Computed values

With LAK on r2SCAN geometries, we obtain for an O atom (bonded to 2 Ga and 2 Zn; to 1 In, 2 Ga and 1 Zn without the defect; 3.34 Å from the defect) at an O vacancy with one H 2.7 Å away (charge -1; as H on metal; the missing O was bonded to 1 In, 1 Ga and 1 Zn; the metals nearest to the vacant site are Zn at 1.8 Å, In at 1.8 Å, In at 2.8 Å, In at 2.9 Å and Ga at 3.1 Å) in amorphous In-Ga-Zn oxide (In:Ga:Zn = 4:2:3) (remark: such values missed their lab check; a learned potential made the glass; metals trap two of the electrons, and in HSE06 such forms are almost never as stable as charge +1) a ¹⁷O QCC (C_Q) of -2.31 MHz.
Calculations on a surface Ti atom (bonded to 5 O, and to C of the adsorbate; 1.5 Å below the adsorbate-free surface's top heavy atom) beside intact adsorbed 1,3-dimethylimidazol-2-ylidene on hydroxylated anatase TiO2(001) surface (4.7 terminal OH/nm²) (surface coverage 0.78 nm⁻²) with PBEsol ΔSCF on r2SCAN+rVV10 geometries (remark: the real surface's full reconstruction is left out; at best metastable, as a reacted form is lower; less sure for a transition metal in a compound) yield an E_B(Ti 2p3/2) − E_B(substrate Ti 2p3/2) of -0.14 eV.
With HSE06//r2SCAN+rVV10, we obtain for the reaction 1/2 H2(g) → H(surface) on initially bare Si0.5Ge0.5(100)-p(2×2) with buckled dimers after adsorption of 4.9 H per nm² (1.23 nm² surface cell) (remark: r2SCAN+rVV10 missed its lab check on metals; one random arrangement of the alloy) a coverage-averaged reaction energy, 0 → this coverage of -0.83 eV and a mean energy of reaction for raising the coverage from 3.3 per nm² to this value of -0.86 eV.
With LC-ωPBE-D3(BJ)/SMD//B3LYP-D4, we obtain for the aqueous reaction H3PO4 + Sc(OH)2(NHScCl2(H2O))(H2O) → ScCl2(OP(O)(OH)2)(H2O) + Sc(OH)2(NH2)(H2O) (undissociated molecules at 1 mol/L in pure water, no explicit solvent) (remark: checked against only a few measurements) a Gibbs free energy change for the reaction at 25 °C of -74.7 kJ mol⁻¹.
With ωB97M-V/C-PCM//B3LYP-D4, we obtain for H3PO4 attack on a Si(OH)F2-OSiH3 cluster representing SiO2 with Si–O bond rupture in aqueous medium (no additional explicit H2O molecules, 1 mol/L etchant, associative route) (remark: this method missed its lab check) a free energy of activation ΔG_act (25 °C, max. rise from reactants or any prior minimum) of 53.1 kJ mol⁻¹ and a log10(k_Eyring/s⁻¹) per bond at 25 °C with 1 mol/L etchant of 3.5.
Calculations on a C atom (in C5H5Co; bonded to H, 2 C and Co; one of 5 alike) of the adsorbed product of the step Co(C5H5)(CO)* → Co(C5H5)* + CO* (earlier: CoCp(CO)2 dissociates at its bond to CO) on bare Rh(111) (coverage 1.01 per nm²) with RPBE ΔSCF on r2SCAN+rVV10 geometries (remark: not checked against measurements; may be in another magnetic state; the product may have lower forms) yield a core-level C 1s binding-energy shift (relative to C bonded to H, 2 C and Co in gaseous CoCp(CO)2, after adding the adsorbate-free surface's work function) of -1.88 eV.
With PBE0-D3(BJ)/SMD//B3LYP-D4, we obtain for the aqueous cleavage of the Ge-O bond of GeH(SiH3)2-OH (a cluster model of SiGe) by HF2⁻ (3 further explicit waters, etchant at 1 mol/L, associative path) (remark: this method missed its lab check) a free energy of activation ΔG_act (25 °C, max. rise from reactants or any prior minimum) of 49.6 kJ mol⁻¹ and a log10(k_Eyring/s⁻¹) per bond at 25 °C with 1 mol/L etchant of 4.1.
With r2SCAN+rVV10, we obtain for the reaction O-AlCl(OH)* + H2O → O-Al(OH)2* + HCl (co-reactant's ligand exchange; following O-H* + AlCl3 → O-AlCl2* + HCl and then O-AlCl2* + H2O → O-AlCl(OH)* + HCl; the grafted Al is bonded to one O and one OH of the surface) on SiO2(101) (α-cristobalite, 4.9 single silanols/nm²) (1.63 nm² supercell) a d(Al–O) of the new bond in the product of 1.73 Å.
Calculations on interstitial O2 in a-InGaZnO with In:Ga:Zn = 1:3:6 (averaged over sites lining the voids) with DFT-HSE06 (remark: a learned potential made the glass; not checked against measurements; only 4 of 8 sites gave a value; it may sooner change its charge at most sites; a lower hop is often missed; one hop doesn't show how mobile it is; the sites that gave a value needn't be typical) yield a smallest site-to-site hopping barrier of O2 (one hop, charge 0) of 1.94 eV.
With DFT-r2SCAN, we obtain for Cr at the coincidence interface of Cu(111) with bcc Ta(110) (one impurity atom per 0.78 nm², near-coincidence match of 14:10 surface cells, in-plane rotation 10.2°, misfit accommodated by straining the tantalum 3.1% and -2.7%) (remark: not checked against measurements; an idealized interface, with no sites tried inside the Ta) a segregation energy at the preferred site with respect to the substitutional position in bulk Cu (negative = exothermic) of -0.24 eV.
With RPBE ΔSCF on r2SCAN+rVV10 geometries, we obtain for a Ni atom (bonded to 4 C, and to 3 Ru of the surface) of intact adsorbed NiCp2 on clean Ru(0001) (surface coverage 0.99 nm⁻²) (remark: not checked against measurements; partly dissociated, with a bond stretched by over 18%; less sure for a transition metal in a compound) a shift in Ni 2p3/2 core ionisation energy (binding energy plus adsorbate-free surface work function) relative to nickel attached to 4 C in Ni(CO)4 gas of -4.22 eV.
Calculations on the Nb_Hf–F_i pair in m-HfO2 (charge -2, spin 1, about C1 symmetry, nucleus: Hf with 7 O at 2.00 to 2.32 Å, 3.8 Å from the atom with the most spin) with r2SCAN on HSE06 geometries (remark: hardly checked against measurements for such a metal; the isotropic part lacks core polarization) yield an A_iso(¹⁷⁷Hf) of 4.74 MHz and a ¹⁷⁷Hf anisotropic hyperfine parameter b (A∥ = a + 2b) of 0.31 MHz.
With optB88-vdW//rev-vdW-DF2, we obtain for the dissociation of adsorbed SiH2I into adsorbed SiH2 and adsorbed I on the Si-terminated (021) surface of ZrSi2 (c < a < b setting) (remark: not checked against measurements; a pose with a barely broken bond is lower) a ΔE_rxn (species adsorbed separately) of -0.70 eV.
Calculations on thermal atomic layer deposition of Ir by sequential exposure of Ir(211) to (η⁵-C₅H₅)Ir(η⁴-C₄H₆) and H2 (doses: 10 Pa for 2 s then 100 Pa for 10 s, with 5 s purges) with a mean-field microkinetic model on rev-vdW-DF2 (worse than guessing on published processes) (remark: this model missed its lab check; every site acts as a step edge in the model; the precursor already loosens a ligand as it lands; the model has no sink for the precursor's carbon, so any that stays limits growth; by-products leave only because the model's crowding weakens their binding; self-limited growth) yield a net Ir GPC at 200 °C of 1.1 atoms/nm², a net Ir GPC at 300 °C of 14 atoms/nm² and a net Ir GPC at 400 °C of 6.5 atoms/nm².
With ωB97X-D3(BJ), we obtain for the saddle point for the gas-phase SiH2ClCH2CH3 + Zn(C2H5)2 → SiH2(CH2CH3)2 + Zn(C2H5)Cl ligand-exchange reaction (via the spin-singlet route) a Si-Cl distance (breaking bond) of 2.27 Å, a Mayer bond index of the breaking Si···Cl bond of 0.74, a Zn-C distance (breaking bond) of 2.08 Å, a Mayer bond index of the breaking Zn···C bond of 0.57, a r_Si–C (forming bond) of 2.34 Å and a Si–C Mayer bond order (forming bond) of 0.49.
Calculations on Si on Nb's site in amorphous NbN (mean over sites) with PBEsol on r2SCAN geometries (remark: not checked against measurements; a learned potential made the glass; some hops end in hardly any well; sites were chosen for an easy hop of the host's atom) yield a hopping barrier to a neighbouring vacant Nb site of 1.24 eV.
Calculations on the etch step (*N)Si(OH)3 + H2O(g) → *NH + Si(OH)4(g) (H2O breaking the last Si-N back bond, with a neighbouring group of the surface as the proton's relay; once the site has reacted with 2 H2O) on amorphous Si3N4 with 4.3 NH2 and 4.3 NH per nm² (at the Si that starts bonded to O at 1.63, O at 1.64, O at 1.64 and N at 1.71 Å, whose 1.71 Å bond breaks, 1.16 nm² cell) with RPBE//r2SCAN+rVV10 (remark: not checked against measurements; one patch of a glass that a learned potential made; one site of one small amorphous model; the surface is metastable, as it has a lower form) yield a reactant adsorption energy (negative if bound) of -0.14 eV and a ΔE on going from isolated reactants to isolated products at the preferred site among those tested of -0.01 eV.
Calculations on gaseous MoCl5(thf) (name: pentachloro(tetrahydrofuran)molybdenum) with r2SCAN-D4//ωB97X-D3(BJ) (remark: not checked against measurements) yield a vertical ionization potential of 8.13 eV, an IE_ad of 8.10 eV, a vertical electron affinity of 3.13 eV, an adiabatic electron affinity of 3.49 eV and a vertical photodetachment energy of the anion of 3.54 eV.
With r2SCAN+rVV10//rev-vdW-DF2, we obtain for the reaction of 5 Ti(CH3)Cl3(g) with 24 SiH2Cl2(g) to give Ti5Si3(s), 21 SiHCl3(g), 11 H2(g) and 5 CH4(g) (remark: this method missed its lab check, putting depositions too far uphill) a ZPE-uncorrected reaction energy (electronic energies only) of -4.76 eV, a reaction free energy at 200 °C with each gas at 1 bar of -6.96 eV, a reaction free energy at 300 °C with each gas at 1 bar of -7.42 eV and a reaction free energy at 400 °C with each gas at 1 bar of -7.89 eV.
With DFT-HSE06, we obtain for H_i in ZnSe (total magnetic moment 0 μB for q = +1 and 1 μB for q = 0) (remark: one charge is never the lowest (negative U)) a ΔQ (+1/0) of 8.24 amu^½ Å and a largest atom displacement on changing charge state, +1/0 of 2.38 Å.
Calculations on the protonolysis reaction YCl3 + CH3CH(CH3)OH → Y(CH3CH(CH3)O)Cl2 + HCl in the gas phase with ωB97X-D3(BJ) yield a length of the reacting Y–Cl bond in the first reactant of 2.43 Å, a Mayer bond index for the Y-Cl bond that reacts in the first reactant of 1.02, a Hirshfeld partial charge on the Y atom of the first reactant of 0.87 e, an internuclear distance of the reacting H–O bond in the second reactant of 0.96 Å and a Mayer bond index for the H-O bond that reacts in the second reactant of 0.98.
With rev-vdW-DF2, we obtain for AlH(CH3)2(ad) → Al(CH3)2(ad) + H(ad) on Al/Ir-terminated IrAl(110) precovered with 9.8 × 10¹⁴ F atoms/cm² (surface cell area 1.02 nm²) (remark: this method missed its lab check on clean surfaces' barriers; the layer has a lower arrangement that the search missed; the saddle has no imaginary mode on a rigid slab; the surface itself rearranges; the layer rearranges into a higher form than its reference, and a lower one may exist; the search may have missed a lower arrangement of the layer; may include a further rebuilding of the surface; the clean surface was searched harder than the layer; the clean surface's value is doubtful; it binds differently on the clean surface) a TS energy shift, covered minus clean surface, gas-referenced of -1.22 eV.
Calculations on solid Zn(tmeda)(C4H9)2 (C4H9 has SMILES C[CH-]CC) (2 formula units per primitive cell of the C2/c molecular crystal) with r2SCAN+rVV10//rev-vdW-DF2 (remark: the same calculation in rev-vdW-DF2 missed its lab check on differences between like compounds) yield a static energy of sublimation ΔE_sub, phonons and molecular vibrations excluded of 129.9 kJ mol⁻¹ and a sublimation enthalpy at 298 K, estimated as the static lattice energy magnitude minus 2RT of 124.9 kJ mol⁻¹.
Calculations on a near-interface carbon interstitial in Al2O3/4H-SiC(0001) (a-Al2O3/4H-SiC(000-1) C-face, interface 2, 4.4 Å into the a-Al2O3, q = +2: 1 Al + 2 O neighbours, q = -2: 3 Al + 1 O neighbours) with DFT-r2SCAN (remark: one site in one model; the glass itself may hold the carrier; includes a wider rearrangement of the stack; the defect moves or rebonds away from this site; the same calculation in HSE06 missed its lab check) yield a (-1/-2) charge transition level above the VBM of 4H-SiC of 1.95 eV.
Calculations on a Cl atom (bonded to Zr of the surface) of reacted SiMe3Cl (split into C3H9Si (on O) and Cl (on Zr)) on fluorinated monoclinic ZrO2(001), with 7.5 bridging F per nm² (coverage 0.93 per nm²) with r2SCAN+rVV10 (remark: other products may be lower) yield a bond length between adsorbate Cl and surface Zr of 2.45 Å and a z coordinate relative to the highest non-hydrogen atom of the slab without adsorbate of 1.2 Å.
Calculations on NiGe (Pnma) (MnP-type structure, axes b < a < c, in shear on (010) along [100], other stresses relaxed) with DFT-r2SCAN (remark: this method missed its lab check) yield an ideal shear strength (first maximum of the true stress) of 15.0 GPa and an ideal-strength-to-shear-modulus ratio of 0.127.
Calculations on the aqueous oxidation of the Ge-Ge bond of Ge(OH)3-GeH3 (a cluster model of germanium) by ClO⁻ (3 further explicit waters, etchant at 1 mol/L, one-step oxidation) with B3LYP-D4/C-PCM (remark: this method missed its lab check; only the oxidant's O transfer was searched, and its Cl transfer may be much faster; ωB97M-V's barriers for Ge and SiGe are far above those from measured etch rates) yield a free energy rise between the two structures that determine the ωB97M-V barrier (25 °C) of 63.6 kJ mol⁻¹.
With DFT-r2SCAN, we obtain for O_i in a-Ga2O3 (at a site where it sits at charge 0 as a peroxide ion, one O bonded to Ga at 1.93 and 1.95 Å, the other O to Ga at 1.93 Å) (remark: a learned potential made the glass; not checked against measurements, and a related check on crystals missed; a single hole may be bound too weakly; one site in one model; includes a lasting rearrangement of the glass) an effective correlation energy U_eff of -0.45 eV.
Calculations on an O atom (bonded to 3 Ga; 3.27 Å from the defect) at an O vacancy with one H 2.1 Å away (charge -1; as H on metal; the missing O was bonded to 3 Ga; the metals nearest to the vacant site are Ga at 1.5 Å, Ga at 1.6 Å, Ga at 2.1 Å, Ga at 3.2 Å and Zn at 3.3 Å) in a-Ga-Zn-O (cation ratio Ga:Zn = 5:1) with DFT-r2SCAN (remark: such values missed their lab check; a learned potential made the glass; metals trap two of the electrons) yield a ¹⁷O QCC (C_Q) of 4.54 MHz and a quadrupolar asymmetry parameter η_Q of 0.26.
Calculations on the In_Ga–Zn_Ga pair in GaN (charge 0, spin 1/2, about Cs symmetry, nucleus: In with 4 N at 2.10 to 2.12 Å, part of the defect, 5.0 Å from the atom with the most spin) with DD-PBE0 on HSE06 geometries yield a NQCC of ¹¹⁵In of 50.2 MHz and an atomic spin population (Voronoi partitioning) of 0.003 electrons.
With DD-r2SCAN, we obtain for the Mg_Al–Va_O pair in alpha-Al2O3 (total magnetic moment 0 μB for q = +1 and 1 μB for q = 0) a transition level ε(+1/0) measured from the VBM of 4.98 eV and a donor ionization energy (+1/0) of 5.17 eV.
With r2SCAN+rVV10, we obtain for a free-standing (10-10) film of 4 cation layers cut from hexagonal (P-3m1) La2O3 (indexed on a 3.9 × 3.9 × 6.1 Å cell, 2×1 cell, with 2 H2O taken up on each face per 48 Å² cell) (remark: not checked against measurements; sensitive to the arrangement of H) an expansion (+) or contraction (−) of the 1–2 cation layer spacing relative to bulk (numbering starts at the face with the higher vacuum level) of -1.7 %, an expansion (+) or contraction (−) of the 2–3 cation layer spacing relative to bulk (numbering starts at the face with the higher vacuum level) of 0.9 % and an expansion (+) or contraction (−) of the 3–4 cation layer spacing relative to bulk (numbering starts at the face with the higher vacuum level) of -1.4 %.